1. Ce2WN4 [I4/mmm]: DFT-r2SCAN average net Bader charge per Ce atom 1.97 e, average net Bader charge per W atom 2.51 e, average net Bader charge per N atom -1.61 e
2. Y2ZrInC [P4/mmm]: DFT-r2SCAN average net Bader charge per Y atom 1.58 e, average net Bader charge per Zr atom 1.28 e, average net Bader charge per In atom -2.07 e, average net Bader charge per C atom -2.36 e
3. Na2FePdO4 [P2/m]: r2SCAN+U average net Bader charge per Na atom 0.87 e, average net Bader charge per Fe atom 1.86 e, average net Bader charge per Pd atom 1.20 e, average net Bader charge per O atom -1.20 e
4. RhZnIn [Cmcm]: DFT-r2SCAN average net Bader charge per Rh atom -0.83 e, average net Bader charge per Zn atom 0.28 e, average net Bader charge per In atom 0.55 e
5. SrAgAl [Pnma]: DFT-r2SCAN average net Bader charge per Sr atom 1.31 e, average net Bader charge per Ag atom -1.46 e, average net Bader charge per Al atom 0.15 e
6. C13H23BrO [P2_1]: r2SCAN+rVV10 average net Bader charge per C atom 0.05 e, average net Bader charge per H atom 0.03 e, average net Bader charge per O atom -1.15 e, average net Bader charge per Br atom -0.24 e
7. Zr2PtAl3 [P63/mmc]: DFT-r2SCAN average net Bader charge per Zr atom 1.17 e, average net Bader charge per Pt atom -3.81 e, average net Bader charge per Al atom 0.49 e
8. Rb3Ac2BiS6 [C2/m]: r2SCAN+rVV10 average net Bader charge per Rb atom 0.80 e, average net Bader charge per Bi atom 1.37 e, average net Bader charge per Ac atom 2.06 e, average net Bader charge per S atom -1.32 e
9. ScHf4Zr3N8 [R-3m]: DFT-r2SCAN average net Bader charge per Sc atom 1.74 e, average net Bader charge per Hf atom 2.12 e, average net Bader charge per Zr atom 1.91 e, average net Bader charge per N atom -1.99 e
10. BaBSe3 [C2/m]: r2SCAN+rVV10 average net Bader charge per Ba atom 1.49 e, average net Bader charge per B atom 0.90 e, average net Bader charge per Se atom -0.79 e
11. FrCoVF6 [C2/m]: r2SCAN+U average net Bader charge per Fr atom 0.96 e, average net Bader charge per Co atom 1.57 e, average net Bader charge per V atom 2.13 e, average net Bader charge per F atom -0.78 e
12. Hf2Mo3Cr [R-3m]: DFT-r2SCAN average net Bader charge per Hf atom 1.35 e, average net Bader charge per Mo atom -0.85 e, average net Bader charge per Cr atom -0.14 e